Calculations on the reaction SiH3(NSi2H6) → SiH2(NSi2H6)* + H* at a full inhibitor layer of butanethiol (bound by BuSH → C4H9S* + ½ H2; 6.1 per nm²), less one molecule per cell, on bare Cu(111) (1.48 nm² cell, gas at 10 Pa) with transition-state theory on optB88-vdW//r2SCAN+rVV10 (remark: not checked against measurements; from a constrained structure, not a true saddle; the top may be a constrained point on the way into the layer; with estimated vibrations) yield an Arrhenius activation energy referenced to the adsorbed state at 250 °C of 1.10 eV, a log10 k_fwd (k_fwd in s⁻¹, adsorbed reactant) at 250 °C of -0.6, a lg(k_rev/s⁻¹), T = 250 °C of 12.0 and a lg of the reactive collision probability at the surface at 250 °C of -11.6.
Calculations on the reaction [C4H9S]* + Mo(CO)6 → [C4H9S]Mo(CO)5* + CO at a full inhibitor layer of butanethiol (bound by BuSH → C4H9S* + ½ H2; 5.6 per nm²), less one molecule per cell, on bare TiN(100) (1.78 nm² cell, gas at 10 Pa) with transition-state theory on rev-vdW-DF2//r2SCAN+rVV10 (remark: not checked against measurements; an unconfirmed saddle; the reference layer relaxed to a lower form; with estimated vibrations) yield an Arrhenius activation energy referenced to the adsorbed state at 250 °C of 2.79 eV, a log10 k_fwd (k_fwd in s⁻¹, adsorbed reactant) at 250 °C of -16.3, a lg(k_rev/s⁻¹), T = 250 °C of 3.8 and a lg of the reactive collision probability at the surface at 250 °C of -30.8.
With transition-state theory on HSE06-D3(BJ)//r2SCAN+rVV10, we obtain for the reaction [C2H5O]* + Hf(NEtMe)4 → NEtMe* + [C2H5O]Hf(NEtMe)3 (Hf(NEtMe)4 = tetrakis(ethylmethylamido)hafnium) at a full inhibitor layer of ethanol (bound by EtOH + OH* → C2H5O* + H2O; 5.9 per nm²), less one molecule per cell, on amorphous HfO2 with 6.7 OH per 100 Å² of surface (in-plane cell area 1.19 nm², pressure of the gas 10 Pa) (remark: not checked against measurements; crowded by its periodic images; from a constrained structure, not a true saddle; one patch of a glass that a learned potential made; with estimated vibrations) an Arrhenius activation energy referenced to the adsorbed state at 250 °C of 2.19 eV and a log10 k_fwd (k_fwd in s⁻¹, adsorbed reactant) at 250 °C of -9.1.
With transition-state theory on HSE06-D3(BJ)//r2SCAN+rVV10, we obtain for the reaction O-H* + Ru(EtCp)(dmpd) → O-Ru(EtCp)* + Hdmpd (Ru(EtCp)(dmpd) = (2,4-dimethylpentadienyl)(ethylcyclopentadienyl)ruthenium) on amorphous WO3 with an OH density of 4.1 nm⁻², as a model of native W oxide (in-plane cell area 1.46 nm², pressure of the gas 10 Pa) (remark: r2SCAN+rVV10 missed its lab check on sticking probabilities; a lower path may exist; one patch of a glass that a learned potential made; the saddle may be that of another motion) an Arrhenius activation energy referenced to the adsorbed state at 250 °C of 0.27 eV, a log10 k_fwd (k_fwd in s⁻¹, adsorbed reactant) at 250 °C of 10.3, a lg(k_rev/s⁻¹), T = 250 °C of 10.7 and a lg of the reactive collision probability at the surface at 250 °C of -0.1.
With transition-state theory on HSE06-D3(BJ)//r2SCAN+rVV10, we obtain for the reaction Mo(cht)(CO)2* + H2 → Mo(cht)(CO)2(H2) (which leaves the surface) on β-Si3N4(0001) with 6.0 OH and 6.0 NH per nm², carrying the product of Mo(cht)(CO)3 → Mo(cht)(CO)2* + CO (1.50 nm² cell, gas at 10 Pa) (remark: not checked against measurements; the precursor's own reaction is doubtful; the slab has a lower form) an Arrhenius activation energy referenced to the adsorbed state at 250 °C of 0.66 eV, a log10 k_fwd (k_fwd in s⁻¹, adsorbed reactant) at 250 °C of 5.1, a lg(k_rev/s⁻¹), T = 250 °C of 8.0, an Arrhenius activation energy for product desorption into the gas phase at 250 °C of 0.58 eV, a log10 of the desorption rate constant of the gaseous product in s⁻¹ at 250 °C of 12.2 and a lg of the reactive collision probability at the surface at 250 °C of -7.6.
With transition-state theory on r2SCAN+rVV10, we obtain for the reaction MoCl5 → MoCl4* + Cl* at a full inhibitor layer of acetylacetone (enol) (bound by Hacac + OH* → C5H7O2* + H2O; 2.5 per nm²) on disordered RuO2 layer on Ru(0001), with 3.8 OH per nm² (a model of ruthenium's native oxide) (in-plane cell area 1.57 nm², pressure of the gas 10 Pa) (remark: not checked against measurements; one patch of a glass that a learned potential made; with estimated vibrations) an Arrhenius activation energy referenced to the adsorbed state at 400 °C of 0.70 eV, a lg(A/s⁻¹) for the forward reaction of the adsorbed reactant, T = 400 °C of 13.2, a log10 k_fwd (k_fwd in s⁻¹, adsorbed reactant) at 400 °C of 8.0, a lg(k_rev/s⁻¹), T = 400 °C of 4.7 and a log10(r_fwd / s⁻¹) per site at 400 °C, reverse reaction neglected of 4.1.
With transition-state theory on rev-vdW-DF2//r2SCAN+rVV10, we obtain for the reaction MoOCl4 → MoOCl4(Cl)* (in which the surface's Si-Cl bond parts, with what it took from the surface in brackets) on alpha-cristobalite SiO2(101) with a surface Cl concentration of 4.9 atoms nm⁻² (in-plane cell area 1.63 nm², pressure of the gas 10 Pa) (remark: this method missed its lab check on sticking probabilities) an Arrhenius activation energy referenced to the adsorbed state at 250 °C of 1.31 eV, a log10 k_fwd (k_fwd in s⁻¹, adsorbed reactant) at 250 °C of -1.3, a lg(k_rev/s⁻¹), T = 250 °C of 2.0 and a log10(r_fwd / s⁻¹) per site at 250 °C, reverse reaction neglected of -11.1.
With transition-state theory on optB88-vdW//r2SCAN+rVV10, we obtain for the reaction MoF6 → MoF6* (in which the surface's Si-Ge bond parts) on Si0.5Ge0.5(100) with OH on each dimer's Si and H on its Ge, on alternate sides of the row (in-plane cell area 1.22 nm², pressure of the gas 10 Pa) (remark: r2SCAN+rVV10 missed its lab check on sticking probabilities; a spin crossing wasn't calculated; an electron probably moves on adsorption; its electronic state is in doubt; one random arrangement of the alloy; the path was followed in a higher electronic state; with estimated vibrations) an Arrhenius activation energy referenced to the adsorbed state at 250 °C of 0.73 eV and a log10 k_fwd (k_fwd in s⁻¹, adsorbed reactant) at 250 °C of 5.2.
Calculations on the reaction WOCl4 → WOCl3* + Cl* at a full inhibitor layer of aniline (bound by aniline → C6H6N* + ½ H2; 2.7 per nm²) on bare W(110) (1.48 nm² cell, gas at 10 Pa) with transition-state theory on rev-vdW-DF2//r2SCAN+rVV10 (remark: not checked against measurements; each molecule is taken to wait as the bound ion; from a constrained structure, not a true saddle; the adsorbed precursor is ionized, so this holds only at about one per cell; with estimated vibrations) yield an Arrhenius activation energy referenced to the adsorbed state at 400 °C of 0.46 eV, a log10 k_fwd (k_fwd in s⁻¹, adsorbed reactant) at 400 °C of 8.8 and a log10(r_fwd / s⁻¹) per site at 400 °C, reverse reaction neglected of 4.0.
With transition-state theory on optB88-vdW//r2SCAN+rVV10, we obtain for the reaction Si-H* + Si3H8 → Si-SiH3* + SiH3(SiH3) on Si(110), with one H on each top Si atom (1.25 nm² cell, gas at 10 Pa) (remark: r2SCAN+rVV10 missed its lab check on sticking probabilities) an Arrhenius activation energy referenced to the adsorbed state at 250 °C of 2.43 eV, a log10 k_fwd (k_fwd in s⁻¹, adsorbed reactant) at 250 °C of -11.7, a lg(k_rev/s⁻¹), T = 250 °C of -11.9 and a lg of the reactive collision probability at the surface at 250 °C of -24.3.
Calculations on the reaction Hf(NMe2)4 → C8H23HfN4* + H* (by C-H scission, on the surface's metal atoms; Hf(NMe2)4 = tetrakis(dimethylamido)hafnium) at a full inhibitor layer of (dimethylamino)trimethylsilane (bound by SiMe3(NMe2) → SiC3H9* + C2H6N*; 1.1 per nm²), less one molecule per cell, on Ru(0001), with a quarter layer of O in hcp hollows (2×2) (1.76 nm² cell, gas at 10 Pa) with transition-state theory on rev-vdW-DF2//r2SCAN+rVV10 (remark: not checked against measurements; with estimated vibrations) yield an Arrhenius activation energy referenced to the adsorbed state at 250 °C of 0.71 eV, a log10 k_fwd (k_fwd in s⁻¹, adsorbed reactant) at 250 °C of 6.3, a lg(k_rev/s⁻¹), T = 250 °C of 6.1 and a lg of the reactive collision probability at the surface at 250 °C of 0.0.
With transition-state theory on optB88-vdW//r2SCAN+rVV10, we obtain for the reaction [C2H3O2]* + MoCl5 → Cl* + [C2H3O2]MoCl4* at a full inhibitor layer of acetic acid (bound by AcOH + OH* → C2H3O2* + H2O; 5.7 per nm²) on native oxide of Co metal (wurtzite CoO(0001) model, 5.7 bridging OH groups per nm²) (in-plane cell area 1.40 nm², pressure of the gas 10 Pa) (remark: not checked against measurements; from a constrained structure, not a true saddle; its electronic state is in doubt; the adsorbed precursor is ionized, so this holds only at about one per cell; the top may be a constrained point on the way into the layer; this method nearly closes the oxide's gap; with estimated vibrations) an Arrhenius activation energy referenced to the adsorbed state at 400 °C of 1.32 eV, a log10 k_fwd (k_fwd in s⁻¹, adsorbed reactant) at 400 °C of 2.2 and a log10(r_fwd / s⁻¹) per site at 400 °C, reverse reaction neglected of -3.0.
With transition-state theory on optB88-vdW//r2SCAN+rVV10, we obtain for the reaction MoO2Cl2 → MoO2Cl* + Cl* at a full inhibitor layer of ethanol (bound by EtOH → C2H5O* + H*; 5.1 per nm²) on bare C54-TiSi2(001) (1.57 nm² cell, gas at 10 Pa) (remark: not checked against measurements; from a constrained structure, not a true saddle; the slab has a lower form; the top may be a constrained point on the way into the layer; with estimated vibrations) an Arrhenius activation energy referenced to the adsorbed state at 400 °C of 0.41 eV, a lg(k_rev/s⁻¹), T = 400 °C of 5.8 and a log10(r_fwd / s⁻¹) per site at 400 °C, reverse reaction neglected of 0.8.
Calculations on the reaction Mo(PhEt)2 → Mo(PhEt)* + PhEt (Mo(PhEt)2 = bis(ethylbenzene)molybdenum) on Al2O3 (amorphous, 7.2 surface F per nm²) (in-plane cell area 2.22 nm², pressure of the gas 10 Pa) with transition-state theory on HSE06-D3(BJ)//r2SCAN+rVV10 (remark: r2SCAN+rVV10 missed its lab check on sticking probabilities; a higher saddle may lie on the way; a lower path may exist; its electronic state is in doubt; one patch of a glass that a learned potential made; the saddle covers only part of the step; the slab has a lower form) yield an Arrhenius activation energy referenced to the adsorbed state at 250 °C of 2.55 eV, a log10 k_fwd (k_fwd in s⁻¹, adsorbed reactant) at 250 °C of -10.9 and a lg(k_rev/s⁻¹), T = 250 °C of 10.9.
Calculations on the reaction Ru(cymene)(chd) → C16H21Ru* + H* (by C-H scission, and then H2O leaves to the gas, taking the surface's OH with it; Ru(cymene)(chd) = (1,3-cyclohexadiene)(p-cymene)ruthenium) on Cu2O(100) model of the Cu native oxide, with 5.6 bridging OH sites per nm² (in-plane cell area 1.43 nm², pressure of the gas 10 Pa) with transition-state theory on rev-vdW-DF2//r2SCAN+rVV10 (remark: this method missed its lab check on sticking probabilities; a lower path may exist; crowded by its periodic images) yield an Arrhenius activation energy referenced to the adsorbed state at 250 °C of 1.38 eV and a log10 k_fwd (k_fwd in s⁻¹, adsorbed reactant) at 250 °C of -0.8.